{"compound": "the first transition state in the aqueous oxidation of the Si-Si bond of SiF3-SiH2CH3 (a cluster model of carbon-doped silicon) by peracetic acid", "system": "3 further explicit waters, etchant at 1 mol/L, multistep oxidation; at this point: Si-O forms and H transfer", "method": "B3LYP-D4/C-PCM", "Si-Si distance (bond to the leaving group) [Å]": 2.342, "magnitude of the imaginary frequency [cm-1]": 352, "Si-O distance (forming bond) [Å]": 2.084, "angle between the forming bond and the bond to the leaving group [degrees]": 89}
{"compound": "first transition state in the aqueous cleavage of the Si-Si bond of SiH-Si at a corner of a ten-atom cage cut from silicon and capped with H, as on a (111) face (a cluster model of silicon) by water (helped by NH3)", "system": "3 further explicit waters, etchant at 1 mol/L, direct path with no adduct; at this point: Si-O forms, Si-Si breaks and H transfer", "method": "B3LYP-D4/C-PCM", "Si-Si distance (bond to the leaving group) [Å]": 2.524, "magnitude of the imaginary frequency [cm-1]": 839, "Si-O distance (forming bond) [Å]": 1.968, "angle between the forming bond and the bond to the leaving group [degrees]": 172}
{"compound": "second intermediate in the aqueous oxidation of the Si-Si bond of SiF3-SiF3 (a cluster model of silicon) by HO2⁻", "system": "3 further explicit waters, etchant at 1 mol/L, multistep oxidation; at this point: adduct", "method": "B3LYP-D4/C-PCM", "Si-Si distance (bond to the leaving group) [Å]": 2.378}
{"compound": "fourth transition state in the aqueous cleavage of the Si-Si bond of SiH(OH)2-SiH3 (a cluster model of silicon) by water (helped by NH3)", "system": "3 further explicit waters, etchant at 1 mol/L, associative path; at this point: H transfer", "method": "B3LYP-D4/C-PCM", "Si-Si distance (bond to the leaving group) [Å]": 4.107, "magnitude of the imaginary frequency [cm-1]": 1063}
{"compound": "second transition state in the aqueous cleavage of the Si-Si bond of SiF3-Si(SiH3)(GeH3)2 (a cluster model of SiGe) by F⁻", "system": "3 further explicit waters, etchant at 1 mol/L, associative path; at this point: Si-O forms", "method": "B3LYP-D4/C-PCM", "Si-Si distance (bond to the leaving group) [Å]": 2.360, "magnitude of the imaginary frequency [cm-1]": 76, "Si-O distance (forming bond) [Å]": 2.655, "angle between the forming bond and the bond to the leaving group [degrees]": 77}
{"compound": "first transition state in the aqueous oxidation of the Si-Si bond of SiH-Si at a corner of a ten-atom cage cut from silicon and capped with H, as on a (111) face (a cluster model of silicon) by ClO⁻", "system": "3 further explicit waters, etchant at 1 mol/L, multistep oxidation; at this point: Si-O forms", "method": "B3LYP-D4/C-PCM", "Si-Si distance (bond to the leaving group) [Å]": 2.353, "magnitude of the imaginary frequency [cm-1]": 88}
{"compound": "TS1 for aqueous HO2⁻ oxidation of the Si-Si bond in the silicon cluster Si(OH)3-SiH(SiH3)2", "system": "3 further explicit waters, etchant at 1 mol/L, multistep oxidation; at this point: Si-O forms", "method": "B3LYP-D4/C-PCM", "Si-Si distance (bond to the leaving group) [Å]": 2.340, "magnitude of the imaginary frequency [cm-1]": 102, "Si-O distance (forming bond) [Å]": 2.402, "angle between the forming bond and the bond to the leaving group [degrees]": 80}
{"compound": "third transition state in the aqueous cleavage of the Si-Si bond of SiH(SiH3)(OH)-SiH3 (a cluster model of silicon) by HF with H3O⁺", "system": "3 further explicit waters, etchant at 1 mol/L, its parts already together, associative path; at this point: Si-Si breaks and 2 H transfers", "method": "B3LYP-D4/C-PCM", "Si-Si distance (bond to the leaving group) [Å]": 2.829, "magnitude of the imaginary frequency [cm-1]": 182}
{"compound": "first transition state in the aqueous cleavage of the Si-Si bond of Si(OH)2-Si on an edge of a ten-atom cage cut from silicon and capped with H, as on a (100) face (a cluster model of silicon) by acid hydrolysis with H3O⁺", "system": "3 further explicit waters, etchant at 1 mol/L, direct path with no adduct; at this point: Si-O forms, Si-Si breaks and H transfer", "method": "B3LYP-D4/C-PCM", "Si-Si distance (bond to the leaving group) [Å]": 3.121, "magnitude of the imaginary frequency [cm-1]": 62, "Si-O distance (forming bond) [Å]": 1.719, "angle between the forming bond and the bond to the leaving group [degrees]": 175}
{"compound": "TS1 for aqueous ClO⁻ oxidation of the Si-Si bond in the silicon cluster SiHF2-SiH3", "system": "3 further explicit waters, etchant at 1 mol/L, multistep oxidation; at this point: Si-O forms", "method": "B3LYP-D4/C-PCM", "remark": "the vibrations don't confirm a saddle", "Si-Si distance (bond to the leaving group) [Å]": 2.336, "Si-O distance (forming bond) [Å]": 2.518, "angle between the forming bond and the bond to the leaving group [degrees]": 78}
{"compound": "the first transition state in the aqueous oxidation of the Si-Si bond of SiF3-SiH2BH3⁻ (a cluster model of boron-doped silicon) by peracetic acid", "system": "3 further explicit waters, etchant at 1 mol/L, multistep oxidation; at this point: Si-O forms and H transfer", "method": "B3LYP-D4/C-PCM", "Si-Si distance (bond to the leaving group) [Å]": 2.352, "magnitude of the imaginary frequency [cm-1]": 486, "Si-O distance (forming bond) [Å]": 2.091, "angle between the forming bond and the bond to the leaving group [degrees]": 86}
{"compound": "first transition state in the aqueous cleavage of the Si-Si bond of Si(SiH3)3-SiH3 (a cluster model of silicon) by water (helped by NH3)", "system": "3 further explicit waters, etchant at 1 mol/L, associative path; at this point: Si-O forms and H transfer", "method": "B3LYP-D4/C-PCM", "Si-Si distance (bond to the leaving group) [Å]": 2.347, "magnitude of the imaginary frequency [cm-1]": 58, "Si-O distance (forming bond) [Å]": 2.025, "angle between the forming bond and the bond to the leaving group [degrees]": 89}
{"compound": "second transition state in the aqueous cleavage of the Si-Si bond of Si(OSiH3)(SiH3)2-SiH3 (a cluster model of silicon under its native oxide) by HF2⁻", "system": "3 further explicit waters, etchant at 1 mol/L, associative path; at this point: Si-Si breaks", "method": "B3LYP-D4/C-PCM", "Si-Si distance (bond to the leaving group) [Å]": 3.043, "magnitude of the imaginary frequency [cm-1]": 68}
{"compound": "second transition state in the aqueous cleavage of the Si-Si bond of SiH(OH)-SiH2 in the ring SiH(OH)(SiH2)5 (a cluster model of amorphous silicon) by HF", "system": "3 further explicit waters, etchant at 1 mol/L, associative path; at this point: Si-Si breaks", "method": "B3LYP-D4/C-PCM", "Si-Si distance (bond to the leaving group) [Å]": 3.645, "magnitude of the imaginary frequency [cm-1]": 54}
{"compound": "third transition state in the aqueous cleavage of the Si-Si bond of SiF3-SiH2PH2 (a cluster model of phosphorus-doped silicon) by HF2⁻", "system": "3 further explicit waters, etchant at 1 mol/L, associative path; at this point: Si-Si breaks", "method": "B3LYP-D4/C-PCM", "Si-Si distance (bond to the leaving group) [Å]": 3.546, "magnitude of the imaginary frequency [cm-1]": 50}
{"compound": "second transition state for aqueous HF2⁻ cleaving the Si-Si bond of the Si model cluster Si(OH)3-Si(SiH3)3", "system": "3 further explicit waters, etchant at 1 mol/L, associative path; at this point: Si-Si breaks", "method": "B3LYP-D4/C-PCM", "Si-Si distance (bond to the leaving group) [Å]": 3.102, "magnitude of the imaginary frequency [cm-1]": 46}
{"compound": "third transition state in the aqueous cleavage of the Si-Si bond of Si(OH)3-SiH(SiH3)2 (a cluster model of silicon) by F⁻", "system": "3 further explicit waters, etchant at 1 mol/L, associative path; at this point: H transfer", "method": "B3LYP-D4/C-PCM", "Si-Si distance (bond to the leaving group) [Å]": 4.081, "magnitude of the imaginary frequency [cm-1]": 1135}
{"compound": "intermediate in the aqueous oxidation of the Si-Si bond of Si(SiH3)2F-SiH3 (a cluster model of silicon) by H2O2 with F⁻", "system": "3 further explicit waters, etchant at 1 mol/L, its parts already together, multistep oxidation; at this point: adduct", "method": "B3LYP-D4/C-PCM", "Si-Si distance (bond to the leaving group) [Å]": 2.358, "Si-O distance (new bond) [Å]": 1.978, "angle between the new bond and the bond to the leaving group [degrees]": 87}
{"compound": "the second transition state in the aqueous cleavage of the Si-Si bond of SiF3-SiH(SiH3)2 (a cluster model of silicon) by HF2⁻", "system": "3 further explicit waters, etchant at 1 mol/L, associative path; at this point: Si-F forms and H transfer", "method": "B3LYP-D4/C-PCM", "Si-Si distance (bond to the leaving group) [Å]": 2.366, "magnitude of the imaginary frequency [cm-1]": 126, "Si-F distance (forming bond) [Å]": 2.402, "angle between the forming bond and the bond to the leaving group [degrees]": 79}
{"compound": "the intermediate in the aqueous oxidation of the Si-Si bond of SiH(OSiH3)2-SiH3 (a cluster model of silicon's native oxide) by ClO⁻", "system": "3 further explicit waters, etchant at 1 mol/L, multistep oxidation; at this point: adduct", "method": "B3LYP-D4/C-PCM", "Si-Si distance (bond to the leaving group) [Å]": 2.377}
{"compound": "the first transition state in the aqueous cleavage of the Si-Si bond of SiH2(OH)-SiH3 (a cluster model of silicon) by NH2O⁻", "system": "3 further explicit waters, etchant at 1 mol/L, associative path; at this point: Si-O forms", "method": "B3LYP-D4/C-PCM", "Si-Si distance (bond to the leaving group) [Å]": 2.343, "magnitude of the imaginary frequency [cm-1]": 89, "Si-O distance (forming bond) [Å]": 2.308, "angle between the forming bond and the bond to the leaving group [degrees]": 78}
{"compound": "third transition state in the aqueous cleavage of the Si-Si bond of Si(OH)3-Si(GeH3)3 (a cluster model of SiGe) by OH⁻", "system": "3 further explicit waters, etchant at 1 mol/L, associative path; at this point: H transfer", "method": "B3LYP-D4/C-PCM", "Si-Si distance (bond to the leaving group) [Å]": 3.899, "magnitude of the imaginary frequency [cm-1]": 1551}
{"compound": "Si(SiH3)F2-SiH3 cluster (model of silicon) at the intermediate of aqueous oxidation of its Si-Si bond by H2O2", "system": "6 further explicit waters, etchant at 1 mol/L, multistep oxidation; at this point: adduct", "method": "B3LYP-D4/C-PCM", "Si-Si distance (bond to the leaving group) [Å]": 2.366, "Si-O distance (new bond) [Å]": 1.841, "angle between the new bond and the bond to the leaving group [degrees]": 87}
{"compound": "the second transition state in the aqueous cleavage of the Si-Si bond of SiH2(SiH3)-SiH3 (a cluster model of silicon) by HF", "system": "6 further explicit waters, etchant at 1 mol/L, associative path; at this point: Si-Si breaks and H transfer", "method": "B3LYP-D4/C-PCM", "Si-Si distance (bond to the leaving group) [Å]": 3.273, "magnitude of the imaginary frequency [cm-1]": 779}